Calculated properties

At the HSE06 level, an N dangling bond (backed by two Si) with S in place of the N near the interface of Si2N2O on Si(001) (3.2 Å into the amorphous Si2N2O from interface 2) (remark: one site in one model) shows a net spin polarization N↑ − N↓ in charge state 0 of 0.00 μ_B, a shortest bond length of the S atom, to Si, charge state 0 of 2.091 Å and an IAO partial charge on S (charge state 0) of -0.43 e.
At the rev-vdW-DF2 level, the band of the C-C stretch of CH3 bonded to C (mixed with the rock of CH3 bonded to C; the 3rd highest in wavenumber of 3 such; one mode per cell) at the reacting site after the step O-H* + Hf(NEtMe)4 → O-Hf(NEtMe)3* + HNEtMe on Ge(100)-(2×1), with one OH and one H on each dimer, and every OH on the same side of the row (1.3 nm² cell) (remark: the product may have lower forms) shows an average length of the stretching bonds of 1.524 Å.
At the HSE06 on r2SCAN geometries level, a Ga atom (bonded to 4 O at 1.81 to 1.89 Å) in amorphous In-Ga-Zn oxide (In:Ga:Zn = 2:1:3) (defect-free, quenched sample 4) (remark: such values missed their lab check; a learned potential made the glass) shows a ⁷¹Ga quadrupole coupling C_Q (eQV_zz/h) of 15.9 MHz.
At the detailed balance with unit sticking on optB88-vdW//rev-vdW-DF2 level, Al(CH3)2Cl adsorbed on η2-CuAl(001) terminated by Al and Cu (axes b < c < a) (remark: the same calculation in rev-vdW-DF2 missed its lab check on binding energies) shows a log10 k_des (s⁻¹) at 200 °C of 1.2, a log10 k_des (s⁻¹) at 300 °C of 4.1 and a log10 k_des (s⁻¹) at 400 °C of 6.1.
At the r2SCAN level, a self-supporting film (orientation (001), thickness 2.8 nm) of Al3Zr (zirconium trialuminide) (space group I4/mmm, #139) (D023 structure, 19 atomic layers, both faces Al-terminated and cut 2.14 Å above the next Al/Zr layer, 300 K, current along [010]) (remark: not checked against measurements) shows a ballistic conductance divided by width (Gb/W) of 16.6 G₀/nm, a ballistic conductance per unit cross-sectional area of 0.459 ×10¹⁵ S/m², a ballistic G/A as a fraction of the bulk value of 1.06 and a σ/σ_bulk in the constant relaxation time approximation with τ = τ_bulk of 0.959.
According to r2SCAN molecular dynamics, a PKA on the Se sublattice of WSe2 (tungsten(IV) selenide) (2H polytype, bonded to 3 W, 150-atom cell at 0 K, at r2SCAN+rVV10's lattice, kicked along [-1 0.04 0.96 0.42], 4° from pointing at a bonded neighbour, on a line that passes 0.2 Å from the W atom 2.5 Å ahead) has a maximum displacement of the primary knock-on atom after a recoil of 32.6 eV of 2.34 Å and a maximum displacement of the primary knock-on atom after a recoil of 35.7 eV of 2.49 Å.
According to HSE06 on r2SCAN geometries, substitutional Ni on the Ga site at the P-core undissociated 60° dislocation in GaP (gallium monophosphide) (space group F-43m, #216) (Burgers vector 1/2⟨110⟩, line along ⟨110⟩, glide plane (111), core structure: glide set, with a 5/7 ring and a single period, one defect per 15.4 Å of line) (remark: the same calculation in r2SCAN missed its lab check in Si; includes the potential of a charged line, which depends on the cell) has a defect–dislocation interaction energy, attraction counted as positive, Fermi energy 0.68 eV above the valence band edge of 1.41 eV and a defect–dislocation interaction energy, attraction counted as positive, Fermi energy 1.51 eV above the valence band edge of 0.38 eV.
At the r2SCAN level, a single Ar atom inserted into amorphous Ti37Al27C36 (in one cell, at the most stable site, with nearby atoms Ti 2.67, C 2.85, Al 2.89, Ti 2.89, Ti 3.12 Å away, without zero-point energy) (remark: not checked against measurements; the glass itself settled at a site, which makes this unsure; a most stable site has a host atom moved to another place, and a lower one may have been missed; a learned potential made the glass) shows an E_sol per atom at the most stable site, Ar gas reference of 3.51 eV.